DFT results

Crystal, Symmetry, System, Theory, Remark, Result
polar orthorhombic (Pca21) HfO2 with Se on 3.12% of the anion sites, -, "stress-free, Hf32O62Se2 cell", LDA, not checked against measurements, Hill bulk modulus 223 GPa; Hill shear modulus 96 GPa
monoclinic hafnia, P21/c, "pair made of substitutional nitrogen on the oxygen site and a vacant oxygen site, O sites: CN = 4 to Hf, d_avg = 2.20 Å, and CN = 3 to Hf, d_avg = 2.08 Å, M = 1 μB (q = 0), 0 μB (q = -1), metastable at q = -1", DD-r2SCAN, "such barriers missed their lab check, and real ones can be far lower", classical capture barrier from the configuration-coordinate curves (electron capture at charge 0) 0.10 eV; Marcus capture barrier (electron capture at charge 0) 0.07 eV
gas-phase dissociative ionization e⁻ + MgCp(iPr) → MgCp + iPr⁺ + 2 e⁻, -, -, B2GP-PLYP-D3(BJ)//ωB97X-D3(BJ), not checked against measurements, thermochemical threshold energy at 0 K 9.50 eV
SiO2/Si3N4, -, N atom (bonded to 3 Si at 1.67 to 1.75 Å; bonded to the added Si; 6.4 Å into the amorphous Si3N4 from the other interface) at interstitial Si (charge +2; 6.8 Å into the amorphous Si3N4 from the interface) in a stack, PBEsol ΔSCF on HSE06 geometries, atoms' shifts narrowly missed their lab check; one small model of the interface; includes a wider rearrangement of the stack; a bond of the stack has broken; not converged with the cell's size, core-level N 1s binding-energy shift (relative to the mean line inside the amorphous Si3N4 without the defect) 0.54 eV; initial-state part of the N 1s shift (relative to the mean line inside the amorphous Si3N4 without the defect) 0.42 eV
V_C near the SiO2/4H-SiC(1-100) interface, -, "2.1 Å into the 4H-SiC from interface 2, at a site bonded to 4 Si, Fermi level at the VBM of 4H-SiC, against graphite", HISS, one site in one model; not checked against measurements, formation energy (charge 0) 5.10 eV; formation energy (charge -1) 8.09 eV; formation energy (charge -2) 11.37 eV
clean GaAs(111)A-2×2, -, "neutral B atom on Ga's site, 1.66 nm² cell", r2SCAN+rVV10, -, mean length of the B atom's bonds to the host (in the top atomic layer) 2.07 Å; mean length of the B atom's bonds to the host (in the third atomic layer) 2.15 Å; mean length of the B atom's bonds to the host (in the fifth atomic layer) 2.16 Å
amorphous In-Ga-Zn oxide (In:Ga:Zn = 2:3:1), -, "O atom (bonded to 1 In, 1 Ga and 1 Zn; 2.77 Å from the defect) at an O vacancy holding two H (charge 0; as two H on metals; the missing O was bonded to 1 In and 2 Ga; nearest metals Ga at 2.0 Å, In at 2.1 Å, Ga at 2.5 Å, In at 3.0 Å and Ga at 3.4 Å)", r2SCAN, not checked against measurements; a learned potential made the glass; with the core hole its sign may differ, initial-state O 1s binding-energy shift (relative to its element's mean in the defect-free film) -0.48 eV; initial-state O 1s binding-energy shift (relative to the same atom without the defect) -0.23 eV
amorphous indium-gallium oxide (1:5 In:Ga), -, "Ga atom (bonded to 5 O; 3.12 Å from the defect) at interstitial H (charge -1; as H on metal; nearest metals Ga at 1.6 Å, Ga at 1.7 Å, Ga at 2.7 Å, Ga at 3.1 Å and Ga at 3.1 Å)", HSE06 on r2SCAN geometries, such values missed their lab check; a learned potential made the glass; usually not the lowest form at this charge, quadrupole coupling C_Q of ⁷¹Ga -14.8 MHz